Calculated properties

formula & case & theory & remark & core-level C 1s binding energy (from the vacuum level of the adsorbate-free surface, calibrated to one measured line) [eV] \\
\hline
α-cristobalite SiO$_2$ (101) with a trimethylsiloxy grafting density of 2.4 nm⁻² and a surface OH density of 2.4 nm⁻² & C atom (in a molecule with no bond to the surface; bonded to 2 C and Si) of intact adsorbed SiPh(OMe)3, adsorbed at a surface density of 0.61 × 10¹⁴ per cm² & HSE06 ΔSCF on r²SCAN+rVV10 geometries & its lab check passed, but had no case like this; one of several forms of this termination & 289.46 \\